Calculated properties

Randomly placed Zr atoms on Cu sites in Cu (space group Fm-3m) (2.9 per 100 lattice sites) was studied in PBEsol, where its typical Zr–Zr nearest-neighbor distance equals 3.99 Å, its typical distance d(Zr–Cu) to the closest Cu atom equals 2.60 Å and its typical Cu–Cu nearest-neighbor distance equals 2.48 Å.